* tetragonal La4K5Si4O16F in I-4: DFT-r2SCAN 3p orbital population per Si atom (occupied states) 0.9, mean energy of the filled silicon 3p states measured from the valence band edge -3.27 eV, 2p orbital population per O atom (occupied states) 5.1, mean energy of the filled oxygen 2p states measured from the valence band edge -1.69 eV, 2p orbital population per F atom (occupied states) 5.6, mean energy of the filled fluorine 2p states measured from the valence band edge -2.92 eV
* tetragonal CuEuLaO4 in I4mm: r2SCAN+U 4f orbital population per Eu atom (occupied states) 6.2, mean energy of the filled europium 4f states measured from the valence band edge -0.85 eV, 3d orbital population per Cu atom (occupied states) 9.2, mean energy of the filled copper 3d states measured from the valence band edge -4.18 eV, 2p orbital population per O atom (occupied states) 4.8, mean energy of the filled oxygen 2p states measured from the valence band edge -2.12 eV
* Y6Fe2Sn in Immm: DFT-r2SCAN 5p orbital population per Sn atom (occupied states) 3.2, Sn 5p-band center vs. E_F (occupied states) -2.27 eV
* monoclinic Pt2Ba2Sb in C2/c: r2SCAN+rVV10 5p orbital population per Sb atom (occupied states) 4.1, Sb 5p-band center vs. E_F (occupied states) -2.95 eV
* triclinic Pu2KCs3Br9 in P-1: r2SCAN+U 5p orbital population per Cs atom (occupied states) 6.0, Cs 5p-band center vs. E_F (occupied states) -10.24 eV, 3p orbital population per K atom (occupied states) 6.0, K 3p-band center vs. E_F (occupied states) -14.86 eV, 6d orbital population per Pu atom (occupied states) 1.7, 5f orbital population per Pu atom (occupied states) 5.6
* monoclinic In3Ca4Ge4 in C2/m: DFT-r2SCAN 4p orbital population per Ge atom (occupied states) 3.4, Ge 4p-band center vs. E_F (occupied states) -2.76 eV
* tetragonal Ga2Sr2Ba in P4/mbm: DFT-r2SCAN 5p orbital population per Ba atom (occupied states) 5.9, Ba 5p-band center vs. E_F (occupied states) -14.14 eV, 4s orbital population per Ga atom (occupied states) 1.5, Ga 4s-band center vs. E_F (occupied states) -5.61 eV, 4p orbital population per Ga atom (occupied states) 3.0, Ga 4p-band center vs. E_F (occupied states) -1.14 eV
* Ca4V2O9 in P-3c1: DFT-r2SCAN 3d orbital population per V atom (occupied states) 2.8, mean energy of the filled vanadium 3d states measured from the valence band edge -3.62 eV, 2p orbital population per O atom (occupied states) 5.1, mean energy of the filled oxygen 2p states measured from the valence band edge -2.28 eV
* TiTa3Ge2C2 in P3m1: DFT-r2SCAN 3d orbital population per Ti atom (occupied states) 2.9, Ti 3d-band center vs. E_F (occupied states) -2.72 eV, 5d orbital population per Ta atom (occupied states) 4.0, Ta 5d-band center vs. E_F (occupied states) -3.75 eV, 4s orbital population per Ge atom (occupied states) 1.4, Ge 4s-band center vs. E_F (occupied states) -9.16 eV
* tetragonal Cu2Ni4Sc in I4/mmm: DFT-r2SCAN 3d orbital population per Sc atom (occupied states) 1.9, Sc 3d-band center vs. E_F (occupied states) -2.53 eV, 3d orbital population per Ni atom (occupied states) 8.9, Ni 3d-band center vs. E_F (occupied states) -1.64 eV, 3d orbital population per Cu atom (occupied states) 9.7, Cu 3d-band center vs. E_F (occupied states) -3.19 eV
* monoclinic V2ZnBa2O8 in P2_1/c: DFT-r2SCAN 5p orbital population per Ba atom (occupied states) 5.9, mean energy of the filled barium 5p states measured from the valence band edge -9.81 eV, 3d orbital population per Zn atom (occupied states) 9.9, mean energy of the filled zinc 3d states measured from the valence band edge -4.19 eV, 3d orbital population per V atom (occupied states) 3.0, mean energy of the filled vanadium 3d states measured from the valence band edge -2.60 eV
* orthorhombic Pt2Sr7Na3 in Cmmm: DFT-r2SCAN 5d orbital population per Pt atom (occupied states) 9.6, Pt 5d-band center vs. E_F (occupied states) -3.12 eV
* tetragonal GaMn3 in I4/mmm: DFT-r2SCAN 3d orbital population per Mn atom (occupied states) 5.6, Mn 3d-band center vs. E_F (occupied states) -3.31 eV, 4s orbital population per Ga atom (occupied states) 1.4, Ga 4s-band center vs. E_F (occupied states) -7.30 eV, 4p orbital population per Ga atom (occupied states) 3.1, Ga 4p-band center vs. E_F (occupied states) -3.33 eV
* orthorhombic FeMnP in Pnma: DFT-r2SCAN 3d orbital population per Mn atom (occupied states) 5.7, Mn 3d-band center vs. E_F (occupied states) -2.73 eV, 3d orbital population per Fe atom (occupied states) 7.1, Fe 3d-band center vs. E_F (occupied states) -1.99 eV, 3p orbital population per P atom (occupied states) 3.8, P 3p-band center vs. E_F (occupied states) -5.45 eV
* hexagonal In2CuZr6 in P-62m: DFT-r2SCAN 5p orbital population per In atom (occupied states) 2.5, In 5p-band center vs. E_F (occupied states) -1.98 eV
* rhombohedral YCaAsSe in R3m: r2SCAN+rVV10 4d orbital population per Y atom (occupied states) 1.9, 4s orbital population per As atom (occupied states) 1.6, mean energy of the filled arsenic 4s states measured from the valence band edge -9.64 eV, 4p orbital population per As atom (occupied states) 4.4, mean energy of the filled arsenic 4p states measured from the valence band edge -1.42 eV, 4p orbital population per Se atom (occupied states) 5.0